DFT results

formula; space group; observed; functional; computed Eg [eV]
Zr3ON3Br; #63; -; r2SCAN+rVV10; 2.61
Rh2Ge3S3; #148; -; DFT-HSE06; 0.00
lutetium oxide (Lu2O3); #12; Lu2O3 (cubic, Ia-3): band gap 5.8 eV; DFT-PBE; 3.42
BiKO2; #15; -; DFT-HSE06; 2.87